Calculated properties

Task: estimate the RPBE at r2SCAN's lattice result for the platinum–hydrogen complex (Pt_Si–H_i) in Si (silicon) (charge 0, Cs symmetry, local vibrational mode: the highest of 3, mainly a stretch of Pt-H).
Answer: ω_harm (64-site cell, 1 k-point) 1868 cm⁻¹

Q: What does r2SCAN+rVV10 give for the band of the torsion of OH bonded to Si (one mode per cell) at the reacting site after the step O-H* + Si(nPr)(OMe)3 → O-Si(nPr)(OMe)2* + MeOH on SiO2(101) (α-cristobalite, 4.9 single silanols/nm²) (1.6 nm² supercell) (remark: such values missed their lab check in r2SCAN+rVV10; the product may have lower forms)?
A: The harmonic frequency ω is 841 cm⁻¹.